With r²SCAN, we obtain for an O atom (bonded to 2 In, 1 Ga and 1 Zn; 3.68 Å from the defect) at interstitial H (charge -1; as H on metal; nearest metals Zn at 1.7 Å, Ga at 1.8 Å, Zn at 2.7 Å, Ga at 2.9 Å and Zn at 3.0 Å) in amorphous form of InGaZnO4 (remark: not checked against measurements; a learned potential made the glass; usually not the lowest form at this charge; without the cell's charged background, about 0.2 eV higher per unit of positive charge; with the core hole its sign may differ) an initial-state ΔBE(O 1s) vs. the O mean in the defect-free film of 0.12 eV and an initial-state O 1s core-level shift (CLS) from the same atom's binding energy in the pristine structure of -0.14 eV.